Computed values

According to HSE06 hybrid DFT, Pb3Sn3S4Se2 in P3m1 (-2% uniaxial strain along [11-20]) (remark: doubtful: the cells may differ in a second way, such as a distortion that only some of them made, so their differences needn't come from the stated change) has a calculated smallest direct gap of 0.397 eV and an energy relative to the unstrained cell of 0.466 meV/atom.